| compound | space group | case | method | remark | result |
|---|---|---|---|---|---|
| ZnSiPAs | Cc | - | r2SCAN meta-GGA | - | ε(0) 12 |
| NbPtAg4 | F-43m | - | r2SCAN meta-GGA | - | electronic density of states near the Fermi level (within about 0.2 eV) 0.675 states/eV per atom |
| Zr6Si2Al | P-62m | - | PET-OMAD-S (machine-learned potential) | - | wavenumber of the lowest-lying optical phonon at the Brillouin zone centre (negative if imaginary) 83.89 cm⁻¹ |
| Al2S2Te | I41md | lattice parameters set to Ga2S2Te values | HSE06 hybrid DFT | - | computed energy gap 3.6 eV |
| Lu4Ba3O9 | R3 | (10-10) biaxial strain, ε = -2.4% | DFT (PBEsol) | without LO-TO splitting | ω_max(Γ) 700 cm⁻¹ |
| Al2Zn6MgLi3 | R3m | - | r²SCAN+D3(BJ) | doubtful | ΔE_mix vs. R-3m Mg2Zn3Al and R-3m Li2Zn3Al -16.86 meV per atom |
| GaAl6P4As3 | R3m | - | r2SCAN meta-GGA | - | mh* (harmonic average over directions) 0.319 m_0 |
| Be3CdSTe3 | R3m | - | HSE06 hybrid DFT | - | computed energy gap 2.4 eV |
| MgS2 | Pa-3 | +1% biaxial strain in the (001) plane | evGW@r²SCAN | - | computed minimum direct band gap 4.849 eV |
| CuNb2CS2 | P3m1 | under 7.5 GPa pressure | PBEsol+DMFT | - | highest long-lived on-site d-electron moment in the paramagnetic (PM) phase 0.056 μ_B; max. instantaneous d moment 1.673 μ_B; m*/m_band 1.059 |
| MoZrS4 | Pm | - | SCAN+rVV10 | - | enthalpy of formation -1.2 eV/atom |
| Cd3HgS4 | Amm2 | - | DFT (PBEsol) | - | wavenumber of the lowest-lying optical phonon at the Brillouin zone centre (negative if imaginary) 27.62 cm⁻¹; isotropic average of the lattice thermal conductivity tensor at 300 K 3.207 W/mK; average κL at 300 K (isotopically pure) 3.275 W/mK |
| Hg2Cd4S3TeSe2 | Cm | - | DFT (PBEsol) | - | cell volume per atom 27 Å³/atom |
| CoBi2O6 | P-31m | +0.8% uniaxial strain along [0001] | r2SCAN meta-GGA | - | magnetic moment per atom 0.3 μ_B/atom |
| Al3In4As2P5 | R3m | - | PET-OMat-S (machine-learned potential) | - | enthalpy of formation -0.3 eV/atom |
| ZnAg3 | Pm-3m | - | r2SCAN meta-GGA | - | enthalpy of formation 0.0 eV/atom |